Compound; Symmetry; Case; Method; Remark; Result
hafnium niobium molybdenum carbide (Hf4NbMoC6); C2/m, no. 12; -; BEEF-vdW; -; volume 11.9 A^3/atom
Mg-Rh-Ga compound Mg3RhGa2; Immm, no. 71; -; hybrid DFT (HSE06); "doubtful: it relaxed to a cell whose proportions differ from the given one's by over 8%; without LO-TO splitting"; ω_max(Γ) 290 cm⁻¹
Cd3SnSe4; I-42m; +1% uniaxial strain along [100]; hybrid DFT (HSE06); without LO-TO splitting; ω_max(Γ) 171 cm⁻¹
tantalum titanium carbide (TaTiC); Pmmn, no. 59; on the lattice of ZrTiC; DFT (PBEsol); -; "average DOS within approximately ±0.2 eV of the Fermi level 0.616 states/eV per atom; directionally averaged bare plasma frequency 3.698 eV; direction-averaged ρλ 13.39 10⁻¹⁶ Ω m²"
Ga3SeS; P2/m, no. 10; -; DFT (r2SCAN); -; E_f -0.34 eV/atom
potassium hexafluorotantalate; Fm-3m, no. 225; -; DFT (PBEsol); -; calculated direct band gap 6.514 eV
sodium lutetium selenide (NaLuSe2); R-3m, no. 166; -; DFT (r2SCAN); without LO-TO splitting; ω_max(Γ) 190 cm⁻¹
Ti2CuSn; P4/mmm; -; DFT (r2SCAN); -; "basal-plane resistivity scaling figure of merit (ρ0λ) 8.555 10⁻¹⁶ Ω m²; (ρλ)_c 14.30 10⁻¹⁶ Ω m²"